Calculated properties

r2SCAN predicts that an In atom (with a share of the trapped electrons; neighbours O at 2.13, 2.16 and 2.22 Å; nearest metal In at 3.09 Å; 1.66 Å from the defect) at an O vacancy (charge 0; the missing O was bonded to 2 In and 2 Zn; nearest metals In at 1.7 Å, In at 2.0 Å, Zn at 2.1 Å, Zn at 2.5 Å and In at 3.6 Å) in a-InZnO (In:Zn = 1:1) (remark: not checked against measurements; a learned potential made the glass; with the core hole its sign may differ) has an initial-state chemical shift of the In 1s binding energy from its mean in the defect-free film of 0.43 eV and an In 1s BE shift (initial state only, same atom, defective minus pristine) of 0.03 eV.

HSE06 on r²SCAN geometries gives Ge substituting for Al at an a-type threading edge dislocation (TED) in AlN (space group P63mc, No. 186) (Burgers vector 1/3⟨11-20⟩, line along [0001], glide plane (1-100), core structure: 4 ring, one defect per 10.0 Å of line) (remark: the same calculation in r2SCAN missed its lab check in Si; the clean core has a lower form, which was corrected for; the core shifts or is rebuilt, so it depends on the defects' spacing) a dislocation binding energy with the Fermi level at the middle of the band gap, positive if attractive, defect charge +1 in the bulk and -1 at the dislocation core of 0.77 eV, a segregation energy to the dislocation for charge state +1, sign chosen so that positive means attraction of 0.29 eV and a segregation energy to the dislocation for charge state -1, sign chosen so that positive means attraction of 4.70 eV.

HSE06 gives P replacing Zn in ordered Mg0.125Zn0.875Se (space group F-43m, No. 216) (an ordered alloy, on the 24g site with 4 Se neighbours at a mean 2.46 Å) a ZPL (h⁺ capture at q = 0) of 1.68 eV, a Franck–Condon relaxation energy on hole trapping by the 0 charge state of 0.95 eV, an avg. phonon energy (h⁺ capture at q = 0) of 13 meV, a lower bound on the Huang–Rhys factor S for hole capture in charge state 0 of 72.7, a classical hole capture barrier from the configuration coordinate diagram (initial charge 0) of 0.14 eV and an emission maximum assuming radiative hole capture by a center of charge 0 of 0.73 eV.

LAK with a full core hole on r²SCAN geometries gives an O atom (neighbours Zn at 1.96 Å (which has 4 O), Zn at 1.99 Å (4 O), In at 2.12 Å (5 O), Zn at 2.19 Å (5 O)) in a-InZnO (In:Zn = 1:5) (defect-free, quenched sample 1, rearranged to a lower form, 1 eV broadening, energy scale calibrated to ZnO's measured peak) (remark: not checked against measurements; a learned potential made the glass) an absolute height of the 1st of 3 peaks in the oxygen K-edge absorption spectrum of 0.98 Mb, a peak absorption cross section at the oxygen K edge (2nd peak out of 3) of 0.84 Mb and an O K-edge XAS peak height (absolute cross section, 3rd of 3 peaks) of 0.37 Mb.

CCSD(T)//ωB97X-D3(BJ) predicts that the gas-phase dissociative electron attachment e⁻ + Zr(NH2)3(NMe2) → Zr(NH2)2(NMe2) + NH2⁻ (remark: not checked against measurements) has a 0 K thermochemical threshold energy of 3.51 eV.

HSE06 on r²SCAN geometries predicts that cubic BN (F-43m) with Si/(Si+B) = 6.25% (5.3×10²¹ cm⁻³) (periodic array of neutral dopants, at the undoped r2SCAN lattice, no spin-orbit coupling) (remark: not checked against measurements) has a n/ND of 1 and a computed intrinsic band gap of the host material of 5.787 eV.

DD-PBE0 on HSE06 geometries gives a Ti–Si defect pair (Ti_Si–Si_N) in β-Si3N4 (charge +3, spin 1, on the N site with 3 Si at a mean 1.74 Å, about Cs symmetry, nucleus: Si with 4 N at 1.70 to 1.76 Å, 2.8 Å from the atom with the most spin) (remark: the isotropic part lacks core polarization) an isotropic part of the ²⁹Si hyperfine tensor of -1.39 MHz and a ²⁹Si anisotropic hyperfine parameter b (with A∥ = a + 2b) of -0.56 MHz.

LAK on r²SCAN geometries predicts that a Ga atom (bonded to 5 O; 2.50 Å from the defect) at an O vacancy with one H 6.0 Å away (charge -1; as H on metal; the missing O was bonded to 1 In and 2 Ga; the metals nearest to the vacant site are In at 2.0 Å, Zn at 2.3 Å, Ga at 2.5 Å, Ga at 3.0 Å and In at 3.1 Å) in non-crystalline In–Ga–Zn oxide with [In]:[Ga]:[Zn] = 2:3:1 (remark: such values missed their lab check; a learned potential made the glass; it may ionize in a larger cell; metals trap two of the electrons, and in HSE06 such forms are almost never as stable as charge +1) has a ⁷¹Ga quadrupolar coupling constant C_Q of 14.8 MHz.

RPBE predicts that a single Co adatom on the Co_0.75Cr_0.25 surface alloy on Co(0001) (alloyed in the top layer only) (remark: the same calculation in r2SCAN+rVV10 missed its lab check on metal adatoms; the added element's arrangement is assumed) has an adsorption energy referenced to the isolated gas-phase atom (negative if bound) of -3.550 eV.

r²SCAN+rVV10 predicts that Si(111):F (one F atop each top-layer Si atom) at an added F coverage of 3.5 per nm² (1.15 nm² cell) (remark: a rebuilt layer, which a real surface needn't reach; from a provisional projection) has an initial-state average ICOHP of the back bonds to Si left unbroken, for surface Si that gains 1 added F neighbours of -5.70 eV and an avg. ICOHP (Si–Si back bonds, intact), after modification, surface Si bound to 1 added F of -5.68 eV.

r²SCAN with HSE06 band edges gives Er replacing In in ordered In0.25Al0.75P (space group P-43m, No. 215) (an ordered alloy, in the growth that favours it most, with chemical potentials relative to the elements of -2.9 eV for Er and 0 eV for In) (remark: the defect may not keep this charge in a larger cell; the guest's 4f shell is frozen; not checked against measurements) a formation energy in the +1 charge state with the Fermi level at the valence band maximum of 2.40 eV and a formation energy in the -1 charge state with the Fermi level at the valence band maximum of 4.81 eV.

ωB97M-V/SMD//B3LYP-D4 gives the rupture of the Si–Si bond in Si(SiH3)2F-SiH3 (a cluster representing silicon) on acid hydrolysis with H3O⁺ in aqueous medium (3 further explicit waters, etchant at 1 mol/L, associative path) (remark: this method missed its lab check; the change with temperature is unreliable; probably too high, as the hydronium must stay beside the bond) a ΔG‡ at 80 °C (maximum rise in G from the reactants or any prior minimum) of 178.4 kJ/mol, a log10 of the reaction rate per bond in 1/s from the Eyring equation at 80 °C with 1 M etchant of -13.5, a ΔG‡ at 160 °C (maximum rise in G from the reactants or any prior minimum) of 195.7 kJ/mol and a log10 of the reaction rate per bond in 1/s from the Eyring equation at 160 °C with 1 M etchant of -10.6.

HSE06 predicts that interstitial-type O defect near the boundary of non-crystalline HfO2 on non-crystalline InGa3Zn2O8 (1.0 Å into the amorphous InGa3Zn2O8 from interface 2, bonded to 1 Hf + 1 In + 2 O at charge +2, bonded to 2 Hf + 1 In at charge -2) (remark: one site in one model; a metastable level; the defect moves or rebonds away from this site; not converged with the cell's size; this method missed its lab check) has an ε(-1/-2) − E_VBM, a-InGa3Zn2O8 of 1.48 eV, an E_CBM(a-InGa3Zn2O8) − ε(-1/-2) of 1.38 eV, an ε(-1/-2) − E_VBM, a-HfO2 of 1.39 eV and an E_CBM(a-HfO2) − ε(-1/-2) of 4.17 eV.

HSE06 at r²SCAN's lattice predicts that a N–N defect pair (N_O–N_O) in cubic Sc2O3 (space group Ia-3, No. 206) (charge +1, C2 symmetry, local vibrational mode: the only one, mainly a stretch of N-N) (remark: its lab check passed, but had no case like this) has a ν_harm of 1167 1/cm.

ωB97M-V//r²SCAN+rVV10 gives adsorbed NH2 on a hydroxylated rutile SnO2(110) slab with 4.7 terminal OH and 4.7 bridging OH per square nanometre (coverage 0.78 per nm², intact) (remark: not checked against measurements; depends on the slab's thickness; at best metastable, as a reacted form is lower in r2SCAN+rVV10) an adsorption energy E_ads (negative = exothermic) of -0.38 eV.

r2SCAN predicts that a Zn atom (neighbours O at 1.91, 1.96 and 2.02 Å; H at 1.67 Å; nearest metal Zn at 2.88 Å; 1.67 Å from the defect) at an O vacancy with one H 2.4 Å away (charge -1; as H on metal; the missing O was bonded to 2 In, 1 Ga and 1 Zn; the metals nearest to the vacant site are In at 1.7 Å, Ga at 1.9 Å, Zn at 2.3 Å, In at 2.6 Å and Zn at 3.4 Å) in amorphous In-Ga-Zn oxide (In:Ga:Zn = 1:3:6) (remark: such values missed their lab check; a learned potential made the glass; it may ionize in a larger cell; metals trap two of the electrons, and in HSE06 such forms are almost never as stable as charge +1) has a ⁶⁷Zn quadrupole coupling C_Q (eQV_zz/h) of -17.9 MHz and an EFG asymmetry parameter η of 0.38.